[r²SCAN+D3(BJ)] PdPtSn2S8 in P-1, triclinic: average bond length from Pt to its 6 closest atoms = 2.393 Å
[PBEsol] ScCu6O8 in Fm-3m, cubic: DOS near E_F (about ±0.4 eV) = 0.427 states/eV per atom
[PBEsol] La6IrRhO14 in C2/m, monoclinic (remark: doubtful): E_f = -2.67 eV atom⁻¹
[PBEsol] (100) LaZr2Ir2 surface in I4/mmm, tetragonal, 9.0-Å-thick slab: DOS near E_F (about ±0.2 eV) = 1.193 states/eV per atom
[HSE06] (100) Cs2RuO2Cl4 surface in I4/mmm, tetragonal, 3.6-Å-thick slab: theoretical lowest direct bandgap = 3.321 eV
[N12-SX] CdHg2S2Se in Cmc21, (010) surface, 3.6 Å film: ionisation energy = 5.76 eV
[MACE-MPA-0 (machine-learned potential)] MgGa2S2Te2 in P1: average volume per atom = 28.2 Å3/atom
[SevenNet-l3i5 (machine-learned potential)] TiAg4 in I4/m, tetragonal: E_f = 0.05 eV atom⁻¹